Computed values

HF adsorbed on Al-terminated Ni2Al3(10-11) by r²SCAN+rVV10//rev-vdW-DF2 (remark: the same calculation in rev-vdW-DF2 missed its lab check on binding energies) → Gibbs free energy change on adsorption (harmonic) at 200 °C and 10 Pa 0.52 eV, Gibbs free energy change on adsorption (harmonic) at 300 °C and 10 Pa 0.72 eV, Gibbs free energy change on adsorption (harmonic) at 400 °C and 10 Pa 0.93 eV
TiF3 adsorbed on Ti5Si3(0001) exposing both Si and Ti atoms by r²SCAN+rVV10//rev-vdW-DF2 (remark: the same calculation in rev-vdW-DF2 missed its lab check on binding energies; run without spin, with rev-vdW-DF2's change with spin added; the program warned about an electronic state) → Gibbs free energy change on adsorption (harmonic) at 200 °C and 10 Pa -2.37 eV, Gibbs free energy change on adsorption (harmonic) at 300 °C and 10 Pa -2.09 eV, Gibbs free energy change on adsorption (harmonic) at 400 °C and 10 Pa -1.81 eV
CH2CCHNH2 adsorbed on Al/Cu-terminated θ-CuAl2(101) by rev-vdW-DF2 (remark: this method missed its lab check on binding energies) → Gibbs free energy change on adsorption (harmonic) at 200 °C and 10 Pa -0.72 eV, Gibbs free energy change on adsorption (harmonic) at 300 °C and 10 Pa -0.42 eV, Gibbs free energy change on adsorption (harmonic) at 400 °C and 10 Pa -0.12 eV
C2H6 adsorbate on Al/Cu-terminated η2-CuAl(001) slab (axes b < c < a) by rev-vdW-DF2 (remark: this method missed its lab check on binding energies) → Gibbs free energy change on adsorption (harmonic) at 200 °C and 10 Pa 0.71 eV, Gibbs free energy change on adsorption (harmonic) at 300 °C and 10 Pa 0.89 eV, Gibbs free energy change on adsorption (harmonic) at 400 °C and 10 Pa 1.07 eV
HfCpCl3 adsorbed on Si-terminated HfSi(210) (axes b < c < a) by optB88-vdW//rev-vdW-DF2 (remark: the same calculation in rev-vdW-DF2 missed its lab check on binding energies) → Gibbs free energy change on adsorption (harmonic) at 200 °C and 10 Pa -0.88 eV, Gibbs free energy change on adsorption (harmonic) at 300 °C and 10 Pa -0.57 eV, Gibbs free energy change on adsorption (harmonic) at 400 °C and 10 Pa -0.27 eV
Al(N(CH3)2)(CH3)2 adsorbed on Al-terminated D023-ZrAl3(110) by r²SCAN+rVV10//rev-vdW-DF2 (remark: the same calculation in rev-vdW-DF2 missed its lab check on binding energies; some starts fell apart, so it may be short-lived) → Gibbs free energy change on adsorption (harmonic) at 200 °C and 10 Pa -0.67 eV, Gibbs free energy change on adsorption (harmonic) at 300 °C and 10 Pa -0.36 eV, Gibbs free energy change on adsorption (harmonic) at 400 °C and 10 Pa -0.05 eV
MoBr3 on Si-terminated Mo5Si3(110) by rev-vdW-DF2 (remark: this method missed its lab check on binding energies) → Gibbs free energy change on adsorption (harmonic) at 200 °C and 10 Pa -3.77 eV, Gibbs free energy change on adsorption (harmonic) at 300 °C and 10 Pa -3.47 eV, Gibbs free energy change on adsorption (harmonic) at 400 °C and 10 Pa -3.17 eV
HMe-amd adsorbed on Al-terminated NiAl(100), HMe-amd: N,N'-dimethylacetamidine by optB88-vdW//rev-vdW-DF2 (remark: the same calculation in rev-vdW-DF2 missed its lab check on binding energies) → Gibbs free energy change on adsorption (harmonic) at 200 °C and 10 Pa -1.70 eV, Gibbs free energy change on adsorption (harmonic) at 300 °C and 10 Pa -1.37 eV, Gibbs free energy change on adsorption (harmonic) at 400 °C and 10 Pa -1.05 eV